[PET-MAD-S 1.6 (machine-learned potential)] WPtGe (Pnma): bulk modulus = 231 GPa
[hybrid DFT (HSE06)] BaSnO₃ (R-3m): calculated band gap = 4.03 eV; vs expt.: BaSnO3 (cubic): band gap = 2.95 eV (single crystal, indirect, undoped, optical absorption)
[DFT (PBEsol)] SrMgAl₃ (I-4m2): elastic constant C33 = 113.7 GPa, elastic constant C44 = 46.53 GPa, Poisson's ratio (Hill average) = 0.200, longitudinal speed of sound in a polycrystal = 6.060 km/s, transverse speed of sound in a polycrystal = 3.710 km/s, elastic Debye temperature = 428.4 K
[vdW-DF3-opt1] AuPbSeF (P4/nmm) (remark: without LO-TO splitting): highest zone-center phonon = 241 cm⁻¹
[HISS] Hf₃Zr₂VN₆ (P3m1), +1% biaxial strain in the (0001) plane: volume = 11.3 Å³ per atom
[PET-OMAD-S (machine-learned potential)] Pb₃CdS₃Se (R3m): volume = 24.7 Å³ per atom
[DFT (r2SCAN)] CsNaBr2 (P4/nmm), +0.75% biaxial strain in the (001) plane (remark: doubtful: the cell isn't fully relaxed): volume = 38.7 Å³ per atom
[DFT (PBEsol)] VS₂ (P4₂/mnm), +3.38% shear strain between [001] and [110]: density of states within about 0.2 eV of the Fermi level = 0.812 states/eV per atom, energy relative to the unstrained cell = 4.089 meV/atom, shear stress = 2.378 GPa
[DFT (r2SCAN)] B2 PdAl (Pm-3m), +1% uniaxial strain along [111], other dimensions held: mean distance to the nearest neighbour = 2.646 Å, shortest distance from Al to its first shell of neighbours = 2.646 Å, longest distance from Al to its first shell of neighbours = 2.669 Å
[hybrid DFT (HSE06)] Na2H4InO4Cl (P4/nmm): lattice constant a = 7.874 Å, lattice constant c = 5.204 Å, density = 2.721 g/cm³, mean distance to the nearest neighbour = 1.410 Å
[DFT (r2SCAN)] LaYGeN₂O₂ (P3m1): electron effective mass = 0.62 electron masses
[DFT (LDA)] Hf₅Cr (Cmmm): density of states within about 0.2 eV of the Fermi level = 1.202 states/eV per atom
[DFT (r2SCAN)] Co₆Pd₅Ni (Immm): magnetic moment = 1.22 μB per atom
[MACE-MPA-0+D3(BJ) (machine-learned potential)] YLuMg₂P₂O₂ (P2/m) (remark: without LO-TO splitting): highest zone-center phonon = 492 cm⁻¹
[AM05] ZrTiPd2Si2 (R3m), +0.8% biaxial strain in the (11-20) plane (remark: doubtful): electron effective mass = 0.94 electron masses
[rVV10] C₁₆H₄Cl₄N₄ (P-1), +1% biaxial strain in the (001) plane (remark: doubtful): electron effective mass = 2.88 electron masses
[DFT (r2SCAN)] Sn₃Pb₃STe₅ (Cm): formation energy = -0.40 eV per atom
[TM] UPt₄B (P6/mmm): magnetic moment = 0.36 μB per atom
[N12] B20 CoSi, +1.5% biaxial strain in the (110) plane: volume = 11.0 Å³ per atom
[rSCAN] Mg₂HfBiO₆ (R3): density of states within about 0.2 eV of the Fermi level = 0.485 states/eV per atom
[r2SCAN+rVV10] Li₂O (P4₂/mnm) (remark: doubtful: it includes the strain energy of another functional's geometry): formation energy = -1.98 eV per atom; vs expt.: Li2O (fluorite type, Fm-3m): formation enthalpy = -142.4 kcal/mol, or -2.058 eV/atom (298 K)
[DFT (r2SCAN)] Pb₄Sn₄SeTe₇ (R3m), at 6 GPa: lattice constant a = 4.374 Å, lattice constant c = 85.67 Å, density = 7.987 g/cm³, mean distance to the nearest neighbour = 3.068 Å, shortest distance from Sn to its first shell of neighbours = 3.069 Å, longest distance from Sn to its first shell of neighbours = 3.084 Å
[hybrid DFT (HSE06)] Ba₂ZnS₃ (Pnma), +1.6% biaxial strain in the (001) plane, other dimensions held: electron effective mass = 0.56 electron masses
[DFT (LDA)] AgNa₂Cl₃ (P-3m1): hole mass (harmonic mean over directions) = 1.492 m_e, shear modulus (Hill average) = 15.26 GPa, Young's modulus (Hill average) = 40.70 GPa, elastic constant C11 = 61.90 GPa, elastic constant C12 = 28.36 GPa
[MS-PBEl] Ru₄FeAl₃ (P4/mmm), -1.5% uniaxial strain along [001]: calculated band gap = 0.00 eV
[DFT (PBEsol)] YSc2InC (P4/mmm): density of states within about 0.2 eV of the Fermi level = 0.221 states/eV per atom, shear modulus (Hill average) = 78.12 GPa, Young's modulus (Hill average) = 184.8 GPa, elastic constant C11 = 204.6 GPa, elastic constant C12 = 55.89 GPa, elastic constant C13 = 33.76 GPa
[DFT (PBEsol)] ZnO (F-43m): reflectance at 589 nm = 14.43 %, refractive index at 589 nm = 2.106, extinction coefficient at 589 nm = 0.445, refractive index at 193 nm = 2.051, extinction coefficient at 193 nm = 0.611; vs expt.: ZnO (wurtzite, P63mc): refractive index = 2.008 (one of two listed values)
[DFT (r2SCAN)] TiFe₄Ir (F-43m) (remark: doubtful): elastic Debye temperature = 424.8 K
[PET-OMat-S+D3(BJ) (machine-learned potential)] AlGaWO₆ (P-31c): volume = 10.1 Å³ per atom
[MACE-MPA-0 (machine-learned potential)] ZrCo₂As₂ (P-3m1): bulk modulus = 135 GPa
[DFT (PBEsol)] MgTaAu6 (P4/mmm), +1.2% biaxial strain in the (100) plane: calculated band gap = 0.00 eV
[TPSS] V₃Cr₃Ge₂ (R32): density of states within about 0.2 eV of the Fermi level = 0.495 states/eV per atom